Simulation summary

| Compound | Symmetry | Functional | Mean atomic volume [Å³ per atom] |
|---|---|---|---|
| Bi2 La2 Lu1 P1 Sb1 Y1 | No. 6 | PET-OMAD-S (machine-learned potential) | 30.2 |